Simulation summary

C4 Hf2 Mo1 Si1 (space group P3m1, no. 156)
functional: AM05
E_f: 0.08 eV atom⁻¹

CsRbCaH4 (space group I4mm)
functional: GGA-PBEsol
bulk modulus B: 18 GPa

ordered Mg₀.₈Zn₀.₂O (space group R3̄m, no. 166), ε_biax = -0.8% in the (0001) plane
functional: r²SCAN
directionally averaged lattice thermal conductivity κL at 300 K: 16.17 W/m·K
κL perpendicular to c at 300 K: 20.62 W/m·K
lattice thermal conductivity in the c direction at 300 K: 7.287 W/m·K
average κL at 300 K (isotopically pure): 17.22 W/m·K

As1 In4 P2 Sb1 (space group P3m1, no. 156)
functional: PET-OMat-S (machine-learned potential)
remark: without LO-TO splitting
highest phonon wavenumber at q = 0 (without LO–TO splitting): 294 cm^-1

intermetallic W₂IrRu (space group P4/mmm, no. 123)
functional: DFT-LDA
E_f: -0.12 eV atom⁻¹

tin antimonide Sn₇Sb (space group I4̄2m, no. 121)
functional: PET-OMAD-S (machine-learned potential)
lowest zone-center optical phonon frequency (negative if imaginary): 29.60 cm^-1

zinc-blende CdSe (space group F-43m), +3% uniaxial strain along [110], other dimensions held
functional: PBE0
lowest zone-center optical phonon frequency (negative if imaginary): 152.1 cm^-1

hafnium niobium molybdenum nitride HfNbMo₂N₄ (space group P3m1, no. 156)
functional: r2SCAN+rVV10
remark: doubtful: the average over energy may be far from the value at the Fermi level itself, and can even change the other way
average DOS within approximately ±0.2 eV of the Fermi level: 0.504 states/eV per atom

In2Ga2N3As (space group Pmm2), +1.2% biaxial strain in the (010) plane
functional: r²SCAN
mean atomic volume: 16.1 Å3/atom

Cd1 Cu2 S2 Se2 Si1 (space group Fmm2, no. 42), pressurized to 2 GPa
functional: SevenNet-l3i5 (machine-learned potential)
remark: without LO-TO splitting
highest phonon wavenumber at q = 0 (without LO–TO splitting): 457 cm^-1

GaBNP (space group P3m1)
functional: GLLB-SC
computed minimum direct energy gap: 0.809 eV

sodium lithium magnesium selenide NaLiMgSe₂ (space group I4̄m2, no. 119)
functional: QSGW
computed electronic band gap: 3.93 eV

cesium sodium lanthanum bromide CsNa₂LaBr₆ (space group R3, no. 146)
functional: HSE
computed minimum direct energy gap: 5.622 eV

Pt5Al (space group P-62m)
functional: PET-OMat-S (machine-learned potential)
E_f: -0.38 eV atom⁻¹

calcium tin sulfide CaSnS₂ (space group P4/mmm, no. 123), at the lattice parameters of CaSnSe₂
functional: r²SCAN
remark: without LO-TO splitting
highest phonon wavenumber at q = 0 (without LO–TO splitting): 166 cm^-1

tantalum phosphide TaP (space group I4₁md, no. 109), uniaxial strain ε = -1.2% along [001]
functional: r²SCAN
mean atomic volume: 15.6 Å3/atom

Cd4 Pb1 Se1 Te4 (space group Imm2, no. 44)
functional: GGA-PBEsol
ε∞ (isotropic average): 8.602
long-wavelength index of refraction (isotropic average): 2.933

Al3 Ga1 N3 Sb1 (space group Cm, no. 8)
functional: DFT-LDA
mean atomic volume: 15.2 Å3/atom

Sc4Se3STe2 (space group C2), on the lattice of Y4Se3STe2
functional: HSE
nearest-neighbor distance averaged over all atoms: 2.760 Å
average Sc-site bond length (6 nearest neighbors): 2.874 Å

cesium potassium sodium carbide CsKNa₂C₄ (space group Pmm2, no. 25)
functional: r²SCAN
average nearest-neighbor distance around Cs (CN = 10): 3.404 Å

Mn4Al3In (space group I4/mmm)
functional: r²SCAN
magnetic moment: 1.48 Bohr magnetons per atom

calcium zirconium titanium oxide CaZrTi₂O₇ (space group C2, no. 5)
functional: HSE06+BSE
Eb (lowest direct exciton): 1.109 eV
energy of the first bright exciton: 4.478 eV
refractive index n at 589 nm with electron-hole interaction: 2.162

intermetallic Sc₂Zn (space group I4/mmm, no. 139), at the lattice parameters of Hf₂Zn
functional: OFR2
computed electronic band gap: 0.00 eV

cesium rubidium zinc hydride Cs₂RbZn₃H₉ (space group R3̄m, no. 166)
functional: MACE-MPA-0 (machine-learned potential)
E_f: -0.08 eV atom⁻¹